- dangling bond on a silicon atom with two nitrogen and one oxygen nearest neighbors, in the vicinity of the Si4O5N2/Si(001) interface, 1.9 Å into the amorphous Si4O5N2 from interface 1, total charge 0, reaction: Si• + HF → Si-F + H: HISS + transition-state theory with a kT/h prefactor (remark: one path at one site in one model; the bonds that change differ from those named; the released atom ends up bonded, not free; may include a change elsewhere in the stack; not checked against measurements) log10(k_f/s⁻¹) with zero-point energy correction at 125 °C 0.1, log10(k_f/s⁻¹) with zero-point energy correction at 400 °C 5.6
- DMAC (AlMe2Cl) on bare Co(0001), undissociated, 1.19 molecules/nm²: vdW-DF2 (remark: the same calculation in r2SCAN+rVV10 missed its lab check; partly dissociated, with a bond stretched by over 18%; counts from the monomer, though the vapour can be largely dimers; at best metastable, as a reacted form is lower in r2SCAN+rVV10) adsorption energy, negative when adsorption is favourable -0.74 eV
- gaseous SbF2Cl, name: chlorodifluoroantimony: ωB97M-V//ωB97X-D3(BJ) ΔE for cation relaxation from the neutral equilibrium structure -0.28 eV, ΔE for anion relaxation from the neutral equilibrium structure -1.32 eV
- non-crystalline In–Ga–Zn oxide with [In]:[Ga]:[Zn] = 1:1:4, Zn atom (bonded to 4 O; 3.82 Å from the defect) at interstitial H (charge -1; as a hydroxyl; nearest metals Zn at 2.2 Å, Zn at 2.4 Å, Zn at 2.4 Å, Ga at 2.6 Å and In at 2.9 Å): LAK on r2SCAN geometries (remark: such values missed their lab check; a learned potential made the glass; it may ionize in a larger cell; metals trap two of the electrons, and in HSE06 such forms are almost never as stable as charge +1; the sign means little, as η is near 1) ⁶⁷Zn NMR quadrupolar coupling parameter C_Q 24.2 MHz
- Sn7La3 (No. 65), r2SCAN cell and atomic positions, with b > c > a: GGA-PBEsol ballistic conductance per unit area across the (111) plane 0.330 ×10¹⁵ S/m²
- the reaction AlBr3* → AlBr2* + Br* on Mo(110): rev-vdW-DF2 (remark: this method missed its lab check; the barrier may be too low, as DFT didn't follow the whole path; no saddle, as the path falls straight to the products; a reactant or product has no intact minimum) highest energy on the proposed pathway, relative to the vapor-phase reactant -2.86 eV
- α-quartz SiO2 (No. 154), complex formed by a Sn dopant on a Si site and a C dopant on a Si site, charge state +1, C1 symmetry: RPBE at r2SCAN's lattice ⟨d(C–O)⟩ over 3 O neighbors of the defect C 1.293 Å
- θ-CuAl2 symmetric tilt grain boundary (112)[1-10] with substitutional Co on Cu sites, GB solute coverage = 1.21 atoms nm⁻²: LAK + Landauer transport (remark: the same calculation in r2SCAN missed its lab check on pure metals' clean boundaries; may include another fault beside the boundary; a lower structure may exist; may not be converged) solute-induced increase in specific grain boundary resistance 0.073 fΩ m², Sharvin-corrected specific resistance 0.685 fΩ m², average electron reflection coefficient 40.0 %, Landauer conductance divided by cross-sectional area 0.5842 ×10¹⁵ S/m²